DFT results

With rev-vdW-DF2, we obtain for AlH₃F* + RuOF₃* → RuHOF₃* + AlH₂F* on Ru(0001) (remark: this method missed its lab check; the path may rise further; only an estimate, as no saddle converged) a ΔE‡ from the separately adsorbed reactants of 0.96 eV.